r2SCAN run on Hf3Cu4Si4 (space group Immm) finished: maximum ρλ over the transport axes = 20.4 ×10⁻¹⁶ Ω m²
r2SCAN+rVV10 run on Bi5 La2 Rh3 (space group Cmc21, orthorhombic) finished: maximum ρλ over the transport axes = 94.6 ×10⁻¹⁶ Ω m²